Calculated properties

crystal, space group, system, method, remark, result
orthorhombic SiY, Cmcm, "randomly located yttrium vacancy defects (V_Y), Y-site fraction 12%, overall site fraction 6.2/100", DFT-PBEsol, -, "electronic density of states at the Fermi energy, N(EF) 0.55 states/(eV atom)"
Al3Nb, I4/mmm, "randomly placed Nb atoms on Al sites, D022 structure, 6.2 per 100 lattice sites, or 8% of the Al sites", r2SCAN on PBEsol geometries, -, "electronic density of states at the Fermi energy, N(EF) 0.29 states/(eV atom)"
cubic AlPt, P2_13, "suspended 0.61 nm diameter [110]-oriented nanowire, 14 atoms per unit cell, composition Al7Pt7", PBEsol on rescaled r2SCAN geometries, partly reconstructed from the ideal cut, "electronic density of states at the Fermi energy, N(EF) 0.512 states/(eV atom)"
tetragonal Al2Cu, I4/mcm, "anti-site disordering, long-range atomic order 0.74, ordered limit 1, random limit 0", DFT-PBEsol, -, "electronic density of states at the Fermi energy, N(EF) 0.33 states/(eV atom); total energy per atom referenced to the perfect lattice 0.069 eV atom⁻¹"
cubic HfN, Fm-3m, "random substitution of hafnium by titanium, Hf-site fraction 6%, overall site fraction 2.9/100", LDA on PBEsol geometries, -, "electronic density of states at the Fermi energy, N(EF) 0.31 states/(eV atom)"
Mo, Im-3m, "randomly placed Al atoms on Mo sites, 12.0 per 100 lattice sites", r2SCAN on PBEsol geometries, -, "electronic density of states at the Fermi energy, N(EF) 0.55 states/(eV atom)"
orthorhombic NiSi, Pnma, "anti-site disordering, long-range atomic order 0.75, ordered limit 1, random limit 0", DFT-PBEsol, "the lattice partly rebuilt itself on relaxing; a cell changed shape, which a film might not allow; not fully relaxed", "electronic density of states at the Fermi energy, N(EF) 0.35 states/(eV atom); total energy per atom referenced to the perfect lattice 0.161 eV atom⁻¹"
Co, P63/mmc, "free-standing 1.06 nm thick (10-10) film, 10 atomic layers, both faces Co-terminated and cut 0.71 Å above the next layer", DFT-PBEsol, -, "electronic density of states at the Fermi energy, N(EF) 0.827 states/(eV atom)"
hexagonal Os, P6_3/mmc, "suspended 1.23 nm diameter [2-1-10]-oriented nanowire, 23 atoms/cell", PBEsol on rescaled r2SCAN geometries, "functionals differ widely on its moments; its moments gain little, and may vanish with more k-points", "electronic density of states at the Fermi energy, N(EF) 1.01 states/(eV atom)"
tetragonal Si2W, I4/mmm, "substrate-free layer, 2.97 nm thick, parallel to the (101) plane, atomic layers: 30, termination: Si on W (both surfaces), as-cut outer layer spacing: 0.99 Å", DFT-r2SCAN, -, "electronic density of states at the Fermi energy, N(EF) 0.239 states/(eV atom)"
cubic AlRu, Pm-3m, "substrate-free layer, 1.05 nm thick, parallel to the (110) plane, 5 atomic layers thick, top surface covered by an ordered nitrogen overlayer at 7.9 atoms nm⁻²", DFT-r2SCAN, "magnetic here, unlike the bulk, perhaps spuriously; functionals differ widely on its moments", DOS at EF per conductor atom 0.775 states/(eV atom)
cubic AlNi, Pm-3m, "anti-site disordering, long-range atomic order 0.00, ordered limit 1, random limit 0", DFT-PBEsol, "the lattice partly rebuilt itself on relaxing; a cell changed shape, which a film might not allow", "electronic density of states at the Fermi energy, N(EF) 0.45 states/(eV atom); total energy per atom referenced to the perfect lattice 0.252 eV atom⁻¹"